Q: What does SevenNet-0 (machine-learned potential) give for Co8Pd (I4/mmm) (biaxially strained by +3% in the (001) plane, cell otherwise fixed)?
A: The energy difference ΔE with respect to the unstrained lattice is 24.59 meV/atom and the avg. in-plane stress (+ = tension) is 10.80 GPa.

Task: estimate the DFT-PBEsol result for AlB2N2P (I-4m2) (+1.5% uniaxial strain along [001]).
Answer: energy difference ΔE with respect to the unstrained lattice 2.106 meV/atom and uniaxial stress (tension positive) 4.946 GPa

Task: estimate the PET-OMAD-S (machine-learned potential) result for gallium monoarsenide (applied [001]–[110] shear of +2.25%).
Answer: energy difference ΔE with respect to the unstrained lattice 1.796 meV/atom and shearing stress 1.125 GPa

Q: What does DFT-r2SCAN give for TaRuAs (F-43m) (+3% biaxial strain in the (111) plane, other dimensions held)?
A: The energy difference ΔE with respect to the unstrained lattice is 42.02 meV/atom and the avg. in-plane stress (+ = tension) is 12.12 GPa.

Q: What does r²SCAN+D3(BJ)-ATM give for FrRb2TaO4 (I-42m) (+2% biaxial strain in the (001) plane)?
A: The energy difference ΔE with respect to the unstrained lattice is 3.017 meV/atom and the avg. in-plane stress (+ = tension) is 1.040 GPa.

Task: estimate the OFR2 result for delafossite AgAlO2 (R-3m) (-1.6% biaxial strain in the (0001) plane).
Answer: energy difference ΔE with respect to the unstrained lattice 7.125 meV/atom and avg. in-plane stress (+ = tension) -6.475 GPa

Q: What does DFT-r2SCAN give for Zn2Cd4SeS3Te2 (C2) (biaxially strained by -4.5% in the (001) plane, cell otherwise fixed)?
A: The energy difference ΔE with respect to the unstrained lattice is 44.16 meV/atom and the avg. in-plane stress (+ = tension) is -6.489 GPa.

Q: What does MEAM (force field) give for Ni2CoFe (P4/mmm) (-1% (001) biaxial strain)?
A: The energy difference ΔE with respect to the unstrained lattice is 2.140 meV/atom and the avg. in-plane stress (+ = tension) is -3.080 GPa.